bare silicon (001) surface with a 2×1 reconstruction, band of the antisymmetric C-H stretch of CH3 bonded to Si (2 modes per cell) at the reacting site after the step SiH3CH3(g) → SiH2CH3* + H* (at neighbouring atoms of two dimers in one row (bare Ge and bare Ge)), 2.4 nm² surface cell by rev-vdW-DF2 (remark: the product may have lower forms) => harmonic vibrational frequency (intensity-weighted average) 3005 1/cm
SiO<sub>2</sub>(101) (α-cristobalite, 4.9 NH<sub>2</sub>/nm²), band of the antisymmetric C-H stretch of CH3 bonded to C (5 modes per cell) at the reacting site after the step N-H* + Hf(NEtMe)4 → N-Hf(NEtMe)3* + HNEtMe, 1.6 nm² surface cell by PBEsol (remark: such values missed their lab check in r2SCAN+rVV10; one of several forms of this termination; the product may have lower forms) => harmonic vibrational frequency (intensity-weighted average) 3020 1/cm